Relaxed structures from a DFT study of CH3 adsorbed on Al-terminated θ-CuAl2(001) precovered with 3.8 (Cp) per nm²

They can include metastable forms and reference structures, such as a clean host or a free molecule. Learned potentials proposed many of the starting structures, and made any amorphous part.

A slab (Al80C36Cu30H38), relaxed in rev-vdW-DF2 with the first 60 atoms held:
184
Lattice="13.5152 0 0 0 13.5152 0 0 0 25" pbc="T T F"
Al 2.275 0.068 6
Al 5.474 0.428 6
Al 13.447 2.275 6
Al 3.131 2.635 6
Al 7.681 2.771 6
Al 10.88 3.131 6
Al 5.338 4.978 6
Al 8.537 5.338 6
Al 13.087 5.474 6
Al 2.771 5.834 6
Al 10.744 7.681 6
Al 0.428 8.041 6
Al 4.978 8.177 6
Al 8.177 8.537 6
Al 2.635 10.384 6
Al 5.834 10.744 6
Al 10.384 10.88 6
Al 0.068 11.24 6
Al 8.041 13.087 6
Al 11.24 13.447 6
Cu 0 0 7.218
Cu 9.461 1.352 7.218
Cu 5.406 2.703 7.218
Cu 1.352 4.055 7.218
Cu 10.812 5.406 7.218
Cu 6.758 6.758 7.218
Cu 2.703 8.109 7.218
Cu 12.164 9.461 7.218
Cu 8.109 10.812 7.218
Cu 4.055 12.164 7.218
Al 3.987 0.924 8.435
Al 7.186 1.284 8.435
Al 11.736 1.419 8.435
Al 1.419 1.779 8.435
Al 9.393 3.627 8.435
Al 12.591 3.987 8.435
Al 3.627 4.122 8.435
Al 6.826 4.482 8.435
Al 1.284 6.33 8.435
Al 4.482 6.69 8.435
Al 9.033 6.826 8.435
Al 12.232 7.186 8.435
Al 6.69 9.033 8.435
Al 9.889 9.393 8.435
Al 0.924 9.529 8.435
Al 4.122 9.889 8.435
Al 12.096 11.736 8.435
Al 1.779 12.096 8.435
Al 6.33 12.232 8.435
Al 9.529 12.591 8.435
Cu 0 0 9.653
Cu 9.461 1.352 9.653
Cu 5.406 2.703 9.653
Cu 1.352 4.055 9.653
Cu 10.812 5.406 9.653
Cu 6.758 6.758 9.653
Cu 2.703 8.109 9.653
Cu 12.164 9.461 9.653
Cu 8.109 10.812 9.653
Cu 4.055 12.164 9.653
Al 2.313 0.125 10.716
Al 10.411 10.916 10.745
Al 13.405 2.296 10.833
Al 10.892 3.139 10.832
Al 5.372 4.982 10.821
Al 2.822 5.798 10.762
Al 10.695 7.692 10.831
Al 4.982 8.107 10.846
Al 2.65 10.393 10.84
Al 5.845 10.693 10.77
Al 0.102 11.243 10.825
Al 7.978 13.086 10.827
Al 11.267 13.493 10.84
Al 5.439 0.449 10.914
Al 3.169 2.663 10.863
Al 7.694 2.84 10.879
Al 0.411 7.933 10.871
Al 8.158 8.503 10.942
Al 8.526 5.398 10.976
Al 13.06 5.406 10.96
Cu 13.493 0.027 12.122
Cu 9.477 1.326 12.109
Cu 5.348 2.737 12.132
Cu 1.388 3.992 12.07
Cu 2.721 8.067 12.134
Cu 12.202 9.437 12.085
Cu 8.157 10.777 12.113
Cu 4.105 12.13 12.118
Cu 10.768 5.416 12.165
Cu 6.698 6.76 12.208
Al 1.011 9.658 12.942
Al 7.182 1.216 13.028
Al 1.556 1.731 12.985
Al 4.355 9.725 12.977
Al 9.688 12.577 12.982
Al 1.525 6.176 13.144
Al 9.563 3.487 13.23
Al 11.994 7.252 13.244
Al 12.215 11.742 13.171
Al 1.941 12.526 13.184
Al 12.609 3.924 13.289
Al 10.125 9.907 13.302
Al 4.105 0.84 13.363
Al 6.188 4.628 13.442
Al 6.201 11.632 13.36
Al 11.701 1.244 13.475
Al 6.959 8.942 13.461
Al 3.458 3.977 13.564
Al 8.893 6.489 13.634
Al 4.363 6.828 13.616
C 6.596 0.466 14.815
C 0.442 6.059 14.846
C 9.2 8.022 15.006
C 1.22 10.197 15.041
C 5.157 0.886 15.146
C 13.289 4.709 15.148
C 8.358 5.199 15.141
C 12.828 7.066 15.126
C 9.181 3.913 15.211
C 10.065 9.26 15.204
C 2.039 11.394 15.214
C 6.605 12.483 15.158
H 10.773 2.202 15.341
C 7.792 8.524 15.345
H 1.62 9.217 15.325
C 13.388 10.612 15.338
H 3.125 11.4 15.299
H 5.053 1.941 15.419
H 0.467 3.905 15.425
C 6.936 4.679 15.368
H 13.188 8.056 15.428
H 12.527 9.956 15.403
H 7.586 12.069 15.427
H 7.289 0.987 15.508
C 3.152 3.487 15.508
H 10.222 4.103 15.517
H 11.089 9.016 15.508
C 1.188 12.47 15.527
C 11.322 1.271 15.558
H 1.237 6.233 15.607
C 13.357 11.986 15.559
H 2.862 2.439 15.68
C 4.504 7.405 15.681
H 7.124 7.753 15.748
H 5.216 9.56 15.709
H 6.248 5.401 15.83
H 5.487 6.925 15.777
H 9.517 7.298 15.786
H 12.476 12.559 15.831
H 9.51 13.432 15.821
H 1.495 13.484 15.779
H 2.342 4.116 15.905
C 4.486 8.829 16.044
C 8.403 3.024 16.088
H 4.05 3.689 16.116
C 12.261 5.043 16.142
H 8.621 5.783 16.055
C 11.986 6.376 16.126
C 9.305 10.113 16.136
C 10.462 0.273 16.217
C 7.12 3.461 16.169
C 8.02 9.685 16.223
C 5.529 12.336 16.161
C 4.714 13.423 16.153
H 13.242 2.195 16.371
C 12.424 1.49 16.513
C 3.452 6.808 16.509
H 8.804 2.141 16.586
H 3.249 5.745 16.574
H 9.726 10.987 16.634
H 6.329 2.975 16.742
H 3.821 0.029 16.771
H 11.791 4.31 16.8
H 11.244 6.871 16.755
H 7.24 10.152 16.824
H 5.383 11.452 16.784
C 3.477 9.048 16.953
C 2.825 7.797 17.23
H 3.211 10.006 17.402
C 11.018 13.444 17.423
C 12.236 0.685 17.606
H 1.992 7.656 17.919
H 10.616 12.725 18.137
H 12.895 0.612 18.47

A slab (Al80C36Cu30H38), relaxed in rev-vdW-DF2 with the first 60 atoms held:
184
Lattice="13.5152 0 0 0 13.5152 0 0 0 25" pbc="T T F"
Al 2.275 0.068 6
Al 5.474 0.428 6
Al 13.447 2.275 6
Al 3.131 2.635 6
Al 7.681 2.771 6
Al 10.88 3.131 6
Al 5.338 4.978 6
Al 8.537 5.338 6
Al 13.087 5.474 6
Al 2.771 5.834 6
Al 10.744 7.681 6
Al 0.428 8.041 6
Al 4.978 8.177 6
Al 8.177 8.537 6
Al 2.635 10.384 6
Al 5.834 10.744 6
Al 10.384 10.88 6
Al 0.068 11.24 6
Al 8.041 13.087 6
Al 11.24 13.447 6
Cu 0 0 7.218
Cu 9.461 1.352 7.218
Cu 5.406 2.703 7.218
Cu 1.352 4.055 7.218
Cu 10.812 5.406 7.218
Cu 6.758 6.758 7.218
Cu 2.703 8.109 7.218
Cu 12.164 9.461 7.218
Cu 8.109 10.812 7.218
Cu 4.055 12.164 7.218
Al 3.987 0.924 8.435
Al 7.186 1.284 8.435
Al 11.736 1.419 8.435
Al 1.419 1.779 8.435
Al 9.393 3.627 8.435
Al 12.591 3.987 8.435
Al 3.627 4.122 8.435
Al 6.826 4.482 8.435
Al 1.284 6.33 8.435
Al 4.482 6.69 8.435
Al 9.033 6.826 8.435
Al 12.232 7.186 8.435
Al 6.69 9.033 8.435
Al 9.889 9.393 8.435
Al 0.924 9.529 8.435
Al 4.122 9.889 8.435
Al 12.096 11.736 8.435
Al 1.779 12.096 8.435
Al 6.33 12.232 8.435
Al 9.529 12.591 8.435
Cu 0 0 9.653
Cu 9.461 1.352 9.653
Cu 5.406 2.703 9.653
Cu 1.352 4.055 9.653
Cu 10.812 5.406 9.653
Cu 6.758 6.758 9.653
Cu 2.703 8.109 9.653
Cu 12.164 9.461 9.653
Cu 8.109 10.812 9.653
Cu 4.055 12.164 9.653
Al 13.476 2.24 10.834
Al 3.079 2.547 10.802
Al 7.702 2.804 10.77
Al 10.925 3.099 10.753
Al 5.315 4.99 10.836
Al 13.091 5.486 10.822
Al 10.694 7.697 10.807
Al 0.441 8.019 10.836
Al 5.025 8.237 10.833
Al 8.175 8.544 10.796
Al 2.603 10.4 10.789
Al 10.402 10.871 10.82
Al 11.258 13.444 10.812
Al 2.212 0.019 10.944
Al 5.492 0.406 10.881
Al 8.567 5.364 10.87
Al 2.73 5.83 10.927
Al 5.835 10.729 10.854
Al 0.064 11.257 10.869
Al 8.007 13.074 10.883
Cu 9.487 1.326 12.079
Cu 5.367 2.705 12.094
Cu 10.768 5.407 12.119
Cu 6.881 6.755 12.124
Cu 12.176 9.446 12.092
Cu 4.026 12.156 12.062
Cu 1.31 4.058 12.166
Cu 2.731 8.087 12.155
Cu 8.145 10.776 12.158
Cu 13.446 13.493 12.231
Al 9.721 12.533 12.945
Al 12.431 3.794 12.961
Al 4.573 6.643 12.97
Al 12.279 7.138 12.995
Al 0.997 9.652 13.025
Al 3.884 0.92 13.051
Al 7.21 1.385 13.08
Al 9.403 3.55 13.079
Al 3.562 3.998 13.096
Al 6.922 4.416 13.051
Al 4.031 9.94 13.156
Al 6.245 12.001 13.232
Al 10.055 9.409 13.337
Al 1.329 6.348 13.404
Al 7.341 8.802 13.422
Al 12.252 11.575 13.377
Al 1.796 12.161 13.405
Al 0.772 1.948 13.489
Al 11.475 1.177 13.581
Al 9.195 6.728 13.603
C 3.013 0.788 14.891
C 5.098 10.065 14.907
C 7.009 0.916 14.999
C 4.578 5.858 14.98
C 1.834 1.732 15.238
C 3.832 4.608 15.23
H 0.319 7.261 15.201
C 6.268 9.081 15.153
C 5.772 11.439 15.152
C 2.415 12.909 15.215
H 7.6 0.05 15.315
H 5.972 0.8 15.344
H 8.831 5.022 15.275
H 11.481 5.358 15.275
C 5.94 5.564 15.323
H 6.754 6.277 15.28
H 4.095 6.791 15.318
H 7.454 1.786 15.508
H 2.124 2.753 15.516
H 2.766 4.614 15.472
C 1.197 6.659 15.494
H 5.943 8.099 15.518
C 10.732 10.538 15.518
H 9.764 11.038 15.471
C 12.043 11.196 15.465
H 3.168 12.161 15.509
H 5.092 12.227 15.503
H 3.83 0.967 15.628
C 9.318 5.968 15.59
C 11.343 1.131 15.673
C 4.748 3.664 15.733
H 4.335 9.904 15.705
H 12.347 0.695 15.803
H 11.911 3.32 15.843
C 6.04 4.235 15.752
H 12.158 12.236 15.781
C 10.74 5.794 15.941
C 10.926 9.218 15.936
C 12.985 10.2 15.924
H 2.557 8.401 16.017
C 11.197 2.535 16.076
H 4.505 2.655 16.053
H 6.952 3.749 16.094
H 0.134 4.724 16.06
H 10.14 8.488 16.116
C 7.176 9.812 16.073
H 0.536 10.372 16.068
C 6.9 11.138 16.061
C 12.315 9.015 16.177
C 10.231 0.446 16.342
C 1.11 1.001 16.306
C 0.86 5.493 16.325
C 2.157 7.425 16.298
H 10.054 12.89 16.331
C 1.425 13.199 16.277
H 12.751 8.097 16.554
H 7.988 9.334 16.623
H 7.447 11.897 16.623
C 10.063 2.673 16.846
C 8.725 6.546 16.812
H 1.004 12.442 16.942
C 9.48 1.372 17.024
H 0.399 1.474 16.985
H 7.673 6.773 16.97
C 10.957 6.235 17.221
H 9.699 3.604 17.279
C 1.61 5.538 17.476
C 2.407 6.741 17.463
H 8.583 1.16 17.607
H 11.913 6.235 17.744
C 9.706 6.7 17.761
H 1.612 4.791 18.269
H 3.092 7.048 18.253
H 9.566 7.113 18.759

A slab (Al80C36Cu30H38), relaxed in rev-vdW-DF2 with the first 60 atoms held:
184
Lattice="13.5152 0 0 0 13.5152 0 0 0 25" pbc="T T F"
Al 2.275 0.068 6
Al 5.474 0.428 6
Al 13.447 2.275 6
Al 3.131 2.635 6
Al 7.681 2.771 6
Al 10.88 3.131 6
Al 5.338 4.978 6
Al 8.537 5.338 6
Al 13.087 5.474 6
Al 2.771 5.834 6
Al 10.744 7.681 6
Al 0.428 8.041 6
Al 4.978 8.177 6
Al 8.177 8.537 6
Al 2.635 10.384 6
Al 5.834 10.744 6
Al 10.384 10.88 6
Al 0.068 11.24 6
Al 8.041 13.087 6
Al 11.24 13.447 6
Cu 0 0 7.218
Cu 9.461 1.352 7.218
Cu 5.406 2.703 7.218
Cu 1.352 4.055 7.218
Cu 10.812 5.406 7.218
Cu 6.758 6.758 7.218
Cu 2.703 8.109 7.218
Cu 12.164 9.461 7.218
Cu 8.109 10.812 7.218
Cu 4.055 12.164 7.218
Al 3.987 0.924 8.435
Al 7.186 1.284 8.435
Al 11.736 1.419 8.435
Al 1.419 1.779 8.435
Al 9.393 3.627 8.435
Al 12.591 3.987 8.435
Al 3.627 4.122 8.435
Al 6.826 4.482 8.435
Al 1.284 6.33 8.435
Al 4.482 6.69 8.435
Al 9.033 6.826 8.435
Al 12.232 7.186 8.435
Al 6.69 9.033 8.435
Al 9.889 9.393 8.435
Al 0.924 9.529 8.435
Al 4.122 9.889 8.435
Al 12.096 11.736 8.435
Al 1.779 12.096 8.435
Al 6.33 12.232 8.435
Al 9.529 12.591 8.435
Cu 0 0 9.653
Cu 9.461 1.352 9.653
Cu 5.406 2.703 9.653
Cu 1.352 4.055 9.653
Cu 10.812 5.406 9.653
Cu 6.758 6.758 9.653
Cu 2.703 8.109 9.653
Cu 12.164 9.461 9.653
Cu 8.109 10.812 9.653
Cu 4.055 12.164 9.653
Al 2.313 0.127 10.716
Al 10.409 10.917 10.746
Al 13.403 2.297 10.832
Al 10.89 3.14 10.833
Al 5.371 4.984 10.82
Al 2.821 5.799 10.763
Al 10.693 7.694 10.829
Al 4.98 8.109 10.846
Al 2.648 10.395 10.839
Al 5.845 10.695 10.77
Al 0.101 11.245 10.825
Al 7.976 13.087 10.827
Al 11.265 13.494 10.841
Al 5.438 0.451 10.914
Al 3.168 2.665 10.864
Al 7.693 2.842 10.878
Al 0.409 7.935 10.87
Al 8.156 8.505 10.943
Al 8.525 5.4 10.976
Al 13.058 5.408 10.959
Cu 13.49 0.03 12.122
Cu 9.475 1.329 12.109
Cu 5.347 2.741 12.132
Cu 1.385 3.995 12.07
Cu 2.719 8.07 12.134
Cu 12.198 9.441 12.085
Cu 8.154 10.78 12.113
Cu 4.102 12.133 12.118
Cu 10.765 5.419 12.165
Cu 6.695 6.763 12.208
Al 1.007 9.66 12.941
Al 7.18 1.219 13.027
Al 1.552 1.734 12.985
Al 4.352 9.729 12.976
Al 9.685 12.58 12.983
Al 1.516 6.182 13.141
Al 9.558 3.491 13.229
Al 11.988 7.258 13.244
Al 12.213 11.745 13.17
Al 1.939 12.53 13.183
Al 12.606 3.929 13.29
Al 10.122 9.911 13.304
Al 4.102 0.844 13.361
Al 6.181 4.634 13.444
Al 6.199 11.637 13.36
Al 11.699 1.249 13.475
Al 6.954 8.946 13.461
Al 3.453 3.981 13.564
Al 8.888 6.494 13.634
Al 4.358 6.831 13.616
C 6.593 0.471 14.814
C 0.435 6.07 14.845
C 9.194 8.029 15.008
C 1.212 10.2 15.04
C 5.154 0.892 15.144
C 13.284 4.719 15.149
C 8.353 5.205 15.141
C 12.82 7.075 15.127
C 9.176 3.919 15.21
C 10.057 9.268 15.207
C 2.037 11.393 15.213
C 6.6 12.488 15.158
H 10.773 2.21 15.341
C 7.785 8.529 15.345
H 1.606 9.219 15.326
C 13.381 10.622 15.337
H 3.123 11.394 15.296
H 5.051 1.948 15.416
H 0.462 3.916 15.426
C 6.93 4.685 15.369
H 13.179 8.066 15.428
H 12.518 9.971 15.403
H 7.581 12.074 15.429
H 7.286 0.991 15.508
C 3.145 3.487 15.508
H 10.217 4.109 15.515
H 11.081 9.025 15.514
C 1.191 12.474 15.523
C 11.324 1.28 15.558
H 1.232 6.244 15.603
C 13.358 11.997 15.557
H 2.854 2.439 15.678
C 4.496 7.409 15.681
H 7.118 7.757 15.748
H 5.199 9.567 15.711
H 6.243 5.407 15.832
H 5.482 6.934 15.779
H 9.511 7.303 15.787
H 12.48 12.575 15.827
H 9.513 13.441 15.831
H 1.504 13.486 15.776
H 2.335 4.115 15.904
C 4.472 8.833 16.046
C 8.398 3.029 16.087
H 4.042 3.688 16.117
C 12.255 5.052 16.142
H 8.616 5.788 16.055
C 11.979 6.385 16.126
C 9.295 10.12 16.136
C 10.467 0.282 16.223
C 7.115 3.466 16.17
C 8.01 9.691 16.222
C 5.522 12.342 16.16
C 4.709 13.431 16.151
H 13.247 2.206 16.362
C 12.43 1.501 16.508
C 3.446 6.807 16.508
H 8.799 2.145 16.584
H 3.247 5.743 16.573
H 9.713 10.996 16.635
H 6.325 2.98 16.744
H 3.815 0.037 16.768
H 11.785 4.319 16.799
H 11.237 6.879 16.755
H 7.229 10.157 16.822
H 5.375 11.459 16.783
C 3.461 9.047 16.954
C 2.814 7.792 17.231
H 3.191 10.002 17.404
C 11.028 13.456 17.427
C 12.247 0.697 17.603
H 1.982 7.647 17.919
H 10.63 12.737 18.143
H 12.911 0.626 18.464

A slab (Al80C36Cu30H38), relaxed in rev-vdW-DF2 with the first 60 atoms held:
184
Lattice="13.5152 0 0 0 13.5152 0 0 0 25" pbc="T T F"
Al 2.275 0.068 6
Al 5.474 0.428 6
Al 13.447 2.275 6
Al 3.131 2.635 6
Al 7.681 2.771 6
Al 10.88 3.131 6
Al 5.338 4.978 6
Al 8.537 5.338 6
Al 13.087 5.474 6
Al 2.771 5.834 6
Al 10.744 7.681 6
Al 0.428 8.041 6
Al 4.978 8.177 6
Al 8.177 8.537 6
Al 2.635 10.384 6
Al 5.834 10.744 6
Al 10.384 10.88 6
Al 0.068 11.24 6
Al 8.041 13.087 6
Al 11.24 13.447 6
Cu 0 0 7.218
Cu 9.461 1.352 7.218
Cu 5.406 2.703 7.218
Cu 1.352 4.055 7.218
Cu 10.812 5.406 7.218
Cu 6.758 6.758 7.218
Cu 2.703 8.109 7.218
Cu 12.164 9.461 7.218
Cu 8.109 10.812 7.218
Cu 4.055 12.164 7.218
Al 3.987 0.924 8.435
Al 7.186 1.284 8.435
Al 11.736 1.419 8.435
Al 1.419 1.779 8.435
Al 9.393 3.627 8.435
Al 12.591 3.987 8.435
Al 3.627 4.122 8.435
Al 6.826 4.482 8.435
Al 1.284 6.33 8.435
Al 4.482 6.69 8.435
Al 9.033 6.826 8.435
Al 12.232 7.186 8.435
Al 6.69 9.033 8.435
Al 9.889 9.393 8.435
Al 0.924 9.529 8.435
Al 4.122 9.889 8.435
Al 12.096 11.736 8.435
Al 1.779 12.096 8.435
Al 6.33 12.232 8.435
Al 9.529 12.591 8.435
Cu 0 0 9.653
Cu 9.461 1.352 9.653
Cu 5.406 2.703 9.653
Cu 1.352 4.055 9.653
Cu 10.812 5.406 9.653
Cu 6.758 6.758 9.653
Cu 2.703 8.109 9.653
Cu 12.164 9.461 9.653
Cu 8.109 10.812 9.653
Cu 4.055 12.164 9.653
Al 10.943 3.091 10.748
Al 13.488 2.241 10.839
Al 3.079 2.542 10.807
Al 7.686 2.787 10.771
Al 5.309 4.983 10.818
Al 13.086 5.478 10.824
Al 10.709 7.692 10.823
Al 0.434 8.01 10.834
Al 5.029 8.253 10.816
Al 8.184 8.542 10.796
Al 2.601 10.409 10.788
Al 10.408 10.867 10.826
Al 11.262 13.455 10.803
Al 2.22 0.02 10.94
Al 5.514 0.412 10.888
Al 8.553 5.37 10.858
Al 2.714 5.824 10.926
Al 5.854 10.739 10.852
Al 0.056 11.257 10.877
Al 8.018 13.079 10.9
Cu 4.053 12.16 12.046
Cu 9.507 1.333 12.082
Cu 5.371 2.696 12.114
Cu 10.771 5.42 12.114
Cu 6.86 6.768 12.116
Cu 2.74 8.102 12.135
Cu 12.173 9.431 12.098
Cu 1.305 4.066 12.178
Cu 8.172 10.772 12.164
Cu 13.444 13.479 12.249
Al 9.316 3.612 12.948
Al 4.539 6.62 12.918
Al 9.767 12.544 12.938
Al 12.422 3.806 12.984
Al 12.297 7.114 13.045
Al 0.997 9.639 13.006
Al 3.924 0.894 13.075
Al 3.549 3.97 13.115
Al 6.833 4.463 13.088
Al 4.085 9.935 13.116
Al 7.274 1.52 13.216
Al 6.276 12.025 13.214
Al 1.339 6.391 13.415
Al 7.364 8.792 13.43
Al 10.064 9.377 13.357
Al 12.277 11.547 13.423
Al 1.83 12.121 13.352
Al 0.768 1.941 13.483
Al 9.168 6.682 13.611
Al 11.509 1.203 13.675
C 4.535 5.66 14.843
C 3.025 0.735 14.9
C 5.129 10.088 14.879
C 7.131 1.047 15.148
H 9.903 2.103 15.15
C 6.275 9.084 15.148
C 5.815 11.456 15.143
C 1.81 1.638 15.224
C 3.745 4.469 15.238
H 6.701 6.08 15.223
H 4.075 6.605 15.215
H 0.621 7.604 15.18
C 2.463 12.838 15.18
H 8.642 4.955 15.271
H 11.298 5.08 15.342
C 5.892 5.357 15.253
H 7.547 0.061 15.38
H 2.673 4.539 15.443
H 6.09 1.075 15.504
C 1.357 6.846 15.499
H 5.929 8.099 15.495
C 10.699 10.484 15.528
H 9.748 11.015 15.512
C 12.023 11.108 15.502
H 3.212 12.089 15.474
H 5.141 12.249 15.496
H 3.83 0.932 15.643
C 10.717 1.509 15.612
H 2.054 2.648 15.575
C 9.186 5.865 15.587
H 7.719 1.778 15.726
H 4.345 9.947 15.66
H 12.143 12.146 15.838
C 4.611 3.596 15.933
C 5.91 4.127 15.93
C 10.856 9.14 15.887
C 12.94 10.069 15.913
H 9.613 13.058 15.88
H 13.503 5.094 15.98
C 10.584 5.607 15.974
H 2.965 8.327 16.094
H 10.052 8.428 16.06
C 12.239 8.888 16.112
C 7.178 9.803 16.08
H 0.497 10.2 16.058
C 6.926 11.134 16.062
C 1.378 13.058 16.149
C 1 0.845 16.169
C 10.261 0.299 16.316
C 0.828 5.721 16.278
C 2.432 7.403 16.32
H 4.316 2.661 16.403
H 6.79 3.668 16.378
H 12.644 7.936 16.439
H 11.924 3.234 16.473
C 11.479 2.254 16.627
H 7.975 9.316 16.645
H 7.476 11.882 16.637
H 0.171 1.253 16.743
H 0.919 12.268 16.744
C 8.611 6.539 16.766
H 7.573 6.842 16.885
C 10.812 6.108 17.23
C 1.59 5.579 17.418
C 2.57 6.631 17.453
C 10.771 0.297 17.586
C 9.586 6.683 17.721
C 11.512 1.524 17.784
H 11.758 6.081 17.77
H 1.48 4.794 18.167
H 3.298 6.786 18.249
H 10.642 13.025 18.329
H 12.017 1.808 18.707
H 9.462 7.162 18.692

A slab (Al80C35Cu30H35), relaxed in rev-vdW-DF2 with the first 60 atoms held:
180
Lattice="13.5152 0 0 0 13.5152 0 0 0 25" pbc="T T F"
Al 2.275 0.068 6
Al 5.474 0.428 6
Al 13.447 2.275 6
Al 3.131 2.635 6
Al 7.681 2.771 6
Al 10.88 3.131 6
Al 5.338 4.978 6
Al 8.537 5.338 6
Al 13.087 5.474 6
Al 2.771 5.834 6
Al 10.744 7.681 6
Al 0.428 8.041 6
Al 4.978 8.177 6
Al 8.177 8.537 6
Al 2.635 10.384 6
Al 5.834 10.744 6
Al 10.384 10.88 6
Al 0.068 11.24 6
Al 8.041 13.087 6
Al 11.24 13.447 6
Cu 0 0 7.218
Cu 9.461 1.352 7.218
Cu 5.406 2.703 7.218
Cu 1.352 4.055 7.218
Cu 10.812 5.406 7.218
Cu 6.758 6.758 7.218
Cu 2.703 8.109 7.218
Cu 12.164 9.461 7.218
Cu 8.109 10.812 7.218
Cu 4.055 12.164 7.218
Al 3.987 0.924 8.435
Al 7.186 1.284 8.435
Al 11.736 1.419 8.435
Al 1.419 1.779 8.435
Al 9.393 3.627 8.435
Al 12.591 3.987 8.435
Al 3.627 4.122 8.435
Al 6.826 4.482 8.435
Al 1.284 6.33 8.435
Al 4.482 6.69 8.435
Al 9.033 6.826 8.435
Al 12.232 7.186 8.435
Al 6.69 9.033 8.435
Al 9.889 9.393 8.435
Al 0.924 9.529 8.435
Al 4.122 9.889 8.435
Al 12.096 11.736 8.435
Al 1.779 12.096 8.435
Al 6.33 12.232 8.435
Al 9.529 12.591 8.435
Cu 0 0 9.653
Cu 9.461 1.352 9.653
Cu 5.406 2.703 9.653
Cu 1.352 4.055 9.653
Cu 10.812 5.406 9.653
Cu 6.758 6.758 9.653
Cu 2.703 8.109 9.653
Cu 12.164 9.461 9.653
Cu 8.109 10.812 9.653
Cu 4.055 12.164 9.653
Al 5.471 0.398 10.803
Al 13.466 2.243 10.808
Al 3.089 2.531 10.825
Al 7.695 2.782 10.803
Al 10.906 3.106 10.792
Al 13.096 5.485 10.825
Al 10.678 7.698 10.796
Al 0.443 8.021 10.832
Al 8.16 8.55 10.802
Al 2.62 10.391 10.809
Al 10.393 10.876 10.832
Al 8.002 13.076 10.807
Al 11.249 13.433 10.824
Al 5.337 4.977 10.865
Al 8.564 5.351 10.874
Al 2.752 5.825 10.916
Al 5.032 8.247 10.854
Al 5.849 10.758 10.94
Al 0.075 11.249 10.863
Al 2.232 0.026 10.972
Cu 9.478 1.34 12.076
Cu 5.39 2.665 12.117
Cu 1.331 4.043 12.135
Cu 10.769 5.385 12.137
Cu 6.883 6.748 12.136
Cu 12.167 9.457 12.08
Cu 4.041 12.144 12.074
Cu 2.724 8.062 12.18
Cu 8.125 10.794 12.163
Cu 13.455 13.469 12.215
Al 7.166 1.143 13.034
Al 12.485 3.794 12.965
Al 4.584 6.64 13.01
Al 12.266 7.165 12.964
Al 0.98 9.637 13.038
Al 9.61 12.583 12.989
Al 3.59 4.005 13.064
Al 6.948 4.388 13.068
Al 4.146 0.803 13.226
Al 9.415 3.51 13.184
Al 4.016 9.941 13.204
Al 10.036 9.428 13.321
Al 12.178 11.597 13.334
Al 0.881 1.913 13.404
Al 1.307 6.277 13.396
Al 7.306 8.826 13.415
Al 1.814 12.152 13.402
Al 6.295 12.16 13.357
Al 11.55 1.207 13.463
Al 9.193 6.77 13.558
C 3.084 0.717 14.972
C 5.066 10.043 14.961
C 4.575 5.909 15.064
C 1.914 1.716 15.169
C 3.818 4.656 15.221
H 8.733 5.158 15.188
H 11.417 5.288 15.236
H 0.079 6.903 15.22
C 6.27 9.095 15.179
C 5.71 11.43 15.198
C 2.38 12.876 15.243
H 2.749 4.635 15.436
C 5.934 5.576 15.365
H 6.757 6.279 15.36
H 4.112 6.845 15.402
C 11.952 11.171 15.432
H 2.21 2.732 15.455
C 1.017 6.39 15.495
H 5.987 8.1 15.54
C 10.682 10.434 15.474
H 9.685 10.876 15.47
C 11.07 1.032 15.572
C 4.727 3.657 15.614
C 9.299 6.034 15.564
H 3.054 12.085 15.609
H 5.022 12.21 15.555
C 6.029 4.209 15.656
C 9.8 0.346 15.755
H 3.813 0.871 15.805
C 10.794 2.426 15.85
H 4.479 2.625 15.842
H 4.324 9.846 15.772
H 12.003 12.214 15.754
H 9.661 12.785 15.765
H 12.028 0.596 15.871
H 11.541 3.21 15.932
H 6.932 3.674 15.939
C 10.7 5.745 15.915
C 10.955 9.13 15.902
C 12.948 10.233 15.892
C 8.817 1.285 16.02
H 0.12 4.351 15.975
H 0.487 10.464 16.038
C 9.431 2.578 16.079
H 2.231 8.218 16.091
H 10.209 8.358 16.073
C 12.348 9.007 16.144
C 7.179 9.846 16.081
C 6.863 11.165 16.08
C 1.044 1.045 16.166
H 7.761 1.072 16.191
C 1.302 13.231 16.198
C 0.776 5.168 16.28
C 1.897 7.208 16.341
H 8.958 3.509 16.383
H 12.842 8.12 16.524
H 8.021 9.389 16.603
H 7.406 11.945 16.618
H 0.281 1.565 16.748
C 8.739 6.614 16.797
H 0.782 12.509 16.829
H 7.705 6.915 16.956
C 10.942 6.143 17.206
C 1.497 5.242 17.446
C 2.193 6.508 17.483
H 11.899 6.077 17.724
C 9.723 6.676 17.754
H 1.549 4.474 18.219
H 2.845 6.842 18.29
H 9.606 7.076 18.761
